Simulation summary

We ran LAK on r2SCAN geometries on an H atom (of a hydroxyl; nearest O at 0.980 and 1.81 Å; its O has Zn at 1.96 Å (which has 4 O), Ga at 2.01 Å (4 O)) at interstitial H (charge -1; as a hydroxyl; nearest metals Ga at 2.6 Å, Zn at 2.6 Å, Zn at 2.7 Å, In at 3.0 Å and Ga at 3.2 Å) in amorphous-phase InGaZnO4 (remark: such values missed their lab check, which had only other elements; a learned potential made the glass; it may ionize in a larger cell; metals trap two of the electrons, and in HSE06 such forms are almost never as stable as charge +1; includes a lasting rearrangement of the glass) and found that its ²H QCC (C_Q) is 0.244 MHz and its quadrupolar asymmetry parameter ηQ is 0.08.
We ran HSE06 on r2SCAN geometries on an H atom (neighbours Ga at 1.57 Å (which has 3 O), In at 1.99 Å (5 O); nearest O at 2.24 and 2.51 Å) at an O vacancy holding one H (charge -1; as H on metal; the missing O was bonded to 2 In and 1 Ga; nearest metals In at 1.7 Å, In at 1.8 Å, In at 2.1 Å, In at 3.0 Å and In at 3.6 Å) in amorphous In-Ga-Zn oxide (In:Ga:Zn = 4:1:1) (remark: such values missed their lab check, which had only other elements; a learned potential made the glass; it may ionize in a larger cell; metals trap two of the electrons, and in HSE06 such forms are almost never as stable as charge +1) and found that its ²H QCC (C_Q) is 0.096 MHz and its quadrupolar asymmetry parameter ηQ is 0.09.
We ran LAK on r2SCAN geometries on an H atom (neighbours In at 1.84 Å (which has 4 O), In at 1.89 Å (5 O); nearest O at 2.56 and 2.75 Å) at an O vacancy holding one H (charge -1; as H on metal; the missing O was bonded to 2 In, 1 Ga and 1 Zn; nearest metals In at 1.8 Å, In at 1.9 Å, In at 2.7 Å, In at 3.3 Å and Ga at 3.6 Å) in amorphous 5:1:3 indium-gallium-zinc oxide (remark: such values missed their lab check, which had only other elements; a learned potential made the glass; it may ionize in a larger cell; metals trap two of the electrons, and in HSE06 such forms are almost never as stable as charge +1) and found that its ²H QCC (C_Q) is 0.079 MHz and its quadrupolar asymmetry parameter ηQ is 0.09.
When an H atom (of a hydroxyl; nearest O at 0.979 and 1.88 Å; its O has Ga at 1.99 Å (which has 5 O), Zn at 2.01 Å (4 O), Zn at 2.18 Å (5 O)) at interstitial H (charge +1; as a hydroxyl; nearest metals Zn at 2.4 Å, Ga at 2.5 Å, Zn at 2.7 Å, Zn at 2.7 Å and Zn at 2.7 Å) in amorphous 1:1:4 indium-gallium-zinc oxide is calculated with HSE06 on r2SCAN geometries (remark: such values missed their lab check, which had only other elements; a learned potential made the glass; includes a lasting rearrangement of the glass), the ²H QCC (C_Q) is 0.252 MHz and the quadrupolar asymmetry parameter ηQ is 0.01.